When interstitial H (Hᵢ) in AlN (charge +1, atom: Al with 4 N at 1.83 to 2.09 Å and 3 Al at 2.59 Å, 2.0 Å from the defect) is calculated with r2SCAN ΔSCF (remark: such values missed their lab check, which had only other elements), the Al 2p core-electron binding energy shift (ΔCEBE) relative to the pristine lattice is 0.92 eV, the initial-state component of the aluminum 2p XPS chemical shift, referenced to the defect-free host is 0.96 eV and the final-state contribution to the Al 2p core-level shift relative to the perfect crystal is -0.04 eV. When a H–C defect pair (Hᵢ–C_O) in sapphire (Al₂O₃) (charge -1, atom: Al with 5 O at 1.87 to 2.09 Å and 1 C at 1.88 Å, 1.9 Å from the defect) is calculated with r2SCAN ΔSCF (remark: such values missed their lab check, which had only other elements), the Al 2p core-electron binding energy shift (ΔCEBE) relative to the pristine lattice is -1.58 eV, the initial-state component of the aluminum 2p XPS chemical shift, referenced to the defect-free host is -1.39 eV and the final-state contribution to the Al 2p core-level shift relative to the perfect crystal is -0.19 eV.